First-principles data

Q: What does LDA give for TaTiSi2 (Cmmm)?
A: The density of states within about 0.2 eV of the Fermi level is 0.537 states/eV per atom.

Task: estimate the HSE06@PBE result for CaPbZr2O6 (Pmm2).
Answer: calculated band gap 4.67 eV